Crystal	Theory	Remark	Result
amorphous AlTaLaSiOx (Al:Ta:La:Si = 50:21:20:9)	a learned potential	-	ρ 4.949 g/cm³; total atom concentration 74.70 atoms/nm³; mean cation co-ordination number 5.243
amorphous Al–Mo–W–B (23 at.% Al, 22 at.% Mo, 22 at.% W and 33 at.% B)	DFT (r2SCAN)	a learned potential made the glass	ρ 9.394 g/cm³; CN_avg 11.3; mean nearest-neighbour bond distance 2.587 Å; energy of formation ΔE_f -0.00349 eV atom⁻¹
amorphous Sb–Se–S (12 at.% Sb, 57 at.% Se and 31 at.% S)	r2SCAN+rVV10	a learned potential made the glass	ρ 3.967 g/cm³; modulus of elasticity in tension 14.0 GPa; mean nearest-neighbour bond distance 2.381 Å; energy of formation ΔE_f 0.0384 eV atom⁻¹
amorphous SiBOx (Si:B = 55:45)	r2SCAN+rVV10	a learned potential made the glass	ρ 2.093 g/cm³; modulus of elasticity in tension 42.3 GPa; mean number of nearest neighbours around a cation 3.55; mean nearest-neighbour bond distance 1.523 Å; energy of formation ΔE_f -2.78 eV atom⁻¹
amorphous AlTiOx (Al:Ti = 62:38)	r2SCAN+rVV10	a learned potential made the glass	ρ 3.569 g/cm³; modulus of elasticity in tension 153 GPa; mean number of nearest neighbours around a cation 5.10; mean nearest-neighbour bond distance 1.876 Å; energy of formation ΔE_f -3.25 eV atom⁻¹
amorphous Ni67P23Fe10	DFT (r2SCAN)	a learned potential made the glass	ρ 7.873 g/cm³; CN_avg 11.8; mean nearest-neighbour bond distance 2.472 Å; energy of formation ΔE_f -0.291 eV atom⁻¹
amorphous Si-O-N (N/(N+O) = 0.35)	r2SCAN+rVV10	a learned potential made the glass	ρ 2.569 g/cm³; modulus of elasticity in tension 127 GPa; mean number of nearest neighbours around a cation 3.99; mean nearest-neighbour bond distance 1.674 Å; energy of formation ΔE_f -2.18 eV atom⁻¹
amorphous hafnium silicon zirconium oxide (Si/(Hf+Si+Zr) = 0.34, Zr/(Hf+Si+Zr) = 0.16)	r2SCAN+rVV10	a learned potential made the glass	ρ 6.252 g/cm³; modulus of elasticity in tension 106 GPa; mean number of nearest neighbours around a cation 5.42; mean nearest-neighbour bond distance 1.986 Å; energy of formation ΔE_f -3.42 eV atom⁻¹
amorphous Al65Si13Hf12Sr10 oxide	r2SCAN+rVV10	a learned potential made the glass	ρ 4.030 g/cm³; modulus of elasticity in tension 120 GPa; mean number of nearest neighbours around a cation 4.80; mean nearest-neighbour bond distance 1.950 Å; energy of formation ΔE_f -3.27 eV atom⁻¹
amorphous germanium titanium oxide (Ge0.78Ti0.22O2)	r2SCAN+rVV10	a learned potential made the glass	ρ 3.634 g/cm³; modulus of elasticity in tension 50.3 GPa; mean number of nearest neighbours around a cation 4.26; mean nearest-neighbour bond distance 1.774 Å; energy of formation ΔE_f -2.05 eV atom⁻¹
amorphous AlTaHfOx (Al:Ta:Hf = 50:32:18)	r2SCAN+rVV10	a learned potential made the glass	ρ 6.351 g/cm³; modulus of elasticity in tension 123 GPa; mean number of nearest neighbours around a cation 5.23; mean nearest-neighbour bond distance 1.926 Å; energy of formation ΔE_f -3.23 eV atom⁻¹
amorphous titanium germanium hafnium oxide (Ge/(Ti+Ge+Hf) = 0.36, Hf/(Ti+Ge+Hf) = 0.05)	r2SCAN+rVV10	a learned potential made the glass	ρ 4.165 g/cm³; modulus of elasticity in tension 89.6 GPa; mean number of nearest neighbours around a cation 5.05; mean nearest-neighbour bond distance 1.889 Å; energy of formation ΔE_f -2.74 eV atom⁻¹
amorphous SiBPOx (Si:B:P = 47:34:19)	r2SCAN+rVV10	a learned potential made the glass	ρ 2.161 g/cm³; modulus of elasticity in tension 46.0 GPa; mean number of nearest neighbours around a cation 3.71; mean nearest-neighbour bond distance 1.534 Å; energy of formation ΔE_f -2.68 eV atom⁻¹
amorphous YHfAlOx (Y:Hf:Al = 50:30:20)	r2SCAN+rVV10	a learned potential made the glass	ρ 6.347 g/cm³; modulus of elasticity in tension 129 GPa; mean number of nearest neighbours around a cation 6.09; mean nearest-neighbour bond distance 2.176 Å; energy of formation ΔE_f -3.71 eV atom⁻¹
amorphous HfSrSiOx (Hf:Sr:Si = 83:9:8)	r2SCAN+rVV10	a learned potential made the glass	ρ 8.416 g/cm³; modulus of elasticity in tension 120 GPa; mean number of nearest neighbours around a cation 6.21; mean nearest-neighbour bond distance 2.130 Å; energy of formation ΔE_f -3.65 eV atom⁻¹
amorphous TaLaOx (Ta:La = 69:31)	r2SCAN+rVV10	a learned potential made the glass	ρ 7.369 g/cm³; modulus of elasticity in tension 85.7 GPa; mean number of nearest neighbours around a cation 6.32; mean nearest-neighbour bond distance 2.172 Å; energy of formation ΔE_f -3.29 eV atom⁻¹
amorphous Co80B15Si5	DFT (r2SCAN)	a learned potential made the glass	ρ 8.283 g/cm³; CN_avg 12.2; mean nearest-neighbour bond distance 2.421 Å; energy of formation ΔE_f 0.0135 eV atom⁻¹
amorphous Ge5Se95	r2SCAN+rVV10	a learned potential made the glass	ρ 4.189 g/cm³; modulus of elasticity in tension 11.6 GPa; CN_avg 2.10; energy of formation ΔE_f 0.0504 eV atom⁻¹
amorphous Ge–Si–Te (32 at.% Ge, 10 at.% Si and 58 at.% Te)	r2SCAN+rVV10	a learned potential made the glass	ρ 5.093 g/cm³; modulus of elasticity in tension 23.1 GPa; CN_avg 2.81; mean nearest-neighbour bond distance 2.636 Å; energy of formation ΔE_f 0.0501 eV atom⁻¹
amorphous Fe–Zr–B (82 at.% Fe, 6 at.% Zr and 12 at.% B)	DFT (r2SCAN)	a learned potential made the glass	ρ 7.406 g/cm³; CN_avg 12.3; mean nearest-neighbour bond distance 2.557 Å; energy of formation ΔE_f 0.0436 eV atom⁻¹
amorphous InSnMgOx (In:Sn:Mg = 38:38:24)	r2SCAN+rVV10	a learned potential made the glass	ρ 6.134 g/cm³; modulus of elasticity in tension 121 GPa; mean number of nearest neighbours around a cation 5.59; mean nearest-neighbour bond distance 2.102 Å; energy of formation ΔE_f -1.99 eV atom⁻¹
amorphous AlSrSiOx (Al:Sr:Si = 59:31:10)	r2SCAN+rVV10	a learned potential made the glass	ρ 3.405 g/cm³; modulus of elasticity in tension 85.8 GPa; mean number of nearest neighbours around a cation 4.93; mean nearest-neighbour bond distance 2.120 Å; energy of formation ΔE_f -3.25 eV atom⁻¹
amorphous NbTiOx (Nb:Ti = 51:49)	r2SCAN+rVV10	a learned potential made the glass	ρ 4.252 g/cm³; modulus of elasticity in tension 91.7 GPa; mean number of nearest neighbours around a cation 5.59; mean nearest-neighbour bond distance 1.945 Å; energy of formation ΔE_f -3.04 eV atom⁻¹
amorphous Ge–Sb–S (19 at.% Ge, 45 at.% Sb and 36 at.% S)	r2SCAN+rVV10	a learned potential made the glass	ρ 4.699 g/cm³; modulus of elasticity in tension 27.0 GPa; CN_avg 2.86; mean nearest-neighbour bond distance 2.580 Å; energy of formation ΔE_f -0.0640 eV atom⁻¹
amorphous Mo–W–Zr (52 at.% Mo, 34 at.% W and 14 at.% Zr)	DFT (r2SCAN)	a learned potential made the glass	ρ 12.12 g/cm³; CN_avg 12.8; mean nearest-neighbour bond distance 2.931 Å; energy of formation ΔE_f 0.312 eV atom⁻¹
amorphous W40Al23Mo22B15	DFT (r2SCAN)	a learned potential made the glass	ρ 11.84 g/cm³; CN_avg 12.1; mean nearest-neighbour bond distance 2.740 Å; energy of formation ΔE_f 0.0929 eV atom⁻¹
amorphous Ge–Te–Se (5 at.% Ge, 52 at.% Te and 43 at.% Se)	r2SCAN+rVV10	a learned potential made the glass	ρ 5.141 g/cm³; modulus of elasticity in tension 15.1 GPa; CN_avg 2.23; mean nearest-neighbour bond distance 2.610 Å; energy of formation ΔE_f 0.0649 eV atom⁻¹
amorphous Ag–Ge–Si–Se (10 at.% Ag, 21 at.% Ge, 32 at.% Si and 37 at.% Se)	r2SCAN+rVV10	a learned potential made the glass	ρ 4.492 g/cm³; modulus of elasticity in tension 45.0 GPa; CN_avg 3.61; mean nearest-neighbour bond distance 2.474 Å; energy of formation ΔE_f -0.0426 eV atom⁻¹
amorphous ZnSnZrOx (Zn:Sn:Zr = 48:39:13)	r2SCAN+rVV10	a learned potential made the glass	ρ 6.100 g/cm³; modulus of elasticity in tension 121 GPa; mean number of nearest neighbours around a cation 5.27; mean nearest-neighbour bond distance 2.052 Å; energy of formation ΔE_f -1.98 eV atom⁻¹
amorphous InSiOx (In:Si = 92:8)	r2SCAN+rVV10	a learned potential made the glass	ρ 6.532 g/cm³; modulus of elasticity in tension 108 GPa; mean number of nearest neighbours around a cation 5.50; mean nearest-neighbour bond distance 2.130 Å; energy of formation ΔE_f -1.89 eV atom⁻¹
amorphous Si–Te–Se (19 at.% Si, 26.7 at.% Te and 54.3 at.% Se)	a learned potential	-	ρ 4.050 g/cm³; total atom concentration 29.64 atoms/nm³; ⟨CN⟩ 2.414
amorphous In58Ga30Sn12 oxide	r2SCAN+rVV10	a learned potential made the glass	ρ 6.423 g/cm³; modulus of elasticity in tension 111 GPa; mean number of nearest neighbours around a cation 5.37; mean nearest-neighbour bond distance 2.075 Å; energy of formation ΔE_f -1.84 eV atom⁻¹